DFT results

| formula | case | method | remark | result |
|---|---|---|---|---|
| adsorbate-free W(110) | B atom (in BCl; bonded to Cl, and to 4 W of the surface) of reacted BCl3 (split into BCl (on W) and 2 × Cl (on W)), surface concentration Γ = 0.88 nm⁻² | r2SCAN+rVV10 | other products may be lower | internuclear distance of the boron-chlorine bond 1.78 angstrom; closest B–W contact distance to the surface 2.20 angstrom; longest adsorbate–surface B–W bond 2.54 angstrom; height relative to the topmost heavy atom of the surface before adsorption 1.5 angstrom |
| gas-phase DEA channel Mn(O2CH)2 + e⁻ → Mn(O2CH)⁻ + O2CH | - | B2GP-PLYP-D3(BJ)//ωB97X-D3(BJ) | not checked against measurements | 0 K thermochemical limit for the reaction 4.15 eV |
| gaseous Mn(OAc)2 | name: bis(acetato)manganese | ωB97M-V//ωB97X-D3(BJ) | not checked against measurements; a ground state's spin is unsure | adiabatic electron affinity Eea 0.22 eV; vertical detachment energy (VDE) of the anion 1.36 eV |
| adsorbed layer of atomic nitrogen on TiSi2(131) (C54 phase, Si/Ti-terminated, cell axes a < b < c) | slab cell with a surface area of 1.11 nm² | rev-vdW-DF2 | - | electron work function at a surface coverage of 0.9 nm⁻² 4.52 eV; layer-averaged Bader charge of the adsorbates at a surface density of 0.9 nm⁻² -1.75 e; electron work function at a surface coverage of 3.6 nm⁻² 4.96 eV; layer-averaged Bader charge of the adsorbates at a surface density of 3.6 nm⁻² -1.80 e |